## Pca2₁ Hf$_{0.5}$Zr$_{0.5}$O$_2$ with Mg on 6.25% and Ta on 12.5% of the cation sites, zero stress, one Hf$_{13}$Zr$_{13}$Ta$_4$Mg$_2$O$_{64}$ special quasirandom structure (SQS)
r2SCAN+rVV10 results
mean Bader charge of Ta: 3.03 e
mean Bader charge of Hf: 2.73 e
mean Bader charge of Zr: 2.69 e
mean Bader charge of Mg: 1.78 e
mean Bader charge of O: -1.35 e